With DD-PBE0 on HSE06 geometries, we obtain for the Pd_Mg defect in MgO (charge -1, spin 1/2, about D4h symmetry, nucleus: Mg with 6 O at 2.09 to 2.13 Å, 2.95 Å from the atom with the most spin, mean of 4 alike) (remark: the isotropic part lacks core polarization) an isotropic ²⁵Mg hyperfine coupling a of 0.51 MHz and an axial ²⁵Mg hyperfine coupling b (A∥ = a + 2b) of -0.14 MHz.